Crystal & Symmetry & Case & Method & Theoretical bandgap [eV] & experiment \\
\hline
SrCa$_{2}$F$_{6}$ & P-3m1 & - & HSE06@PBE & 9.25 & - \\
SnGe$_{2}$Te$_{3}$ & Cm & (010) slab, 8.5 Å thick & PBEsol & 0.49 & - \\
ordered InSe$_{0.5}$S$_{0.5}$ & P3m1 & ultrathin sheet, thickness of 2 layers & revPBE+D3(BJ) & 1.31 & - \\
AlCu & R-3m & - & r2SCAN & 0.00 & AlCu (body-centered orthorhombic): band gap = 0 eV (metallic, no gap) \\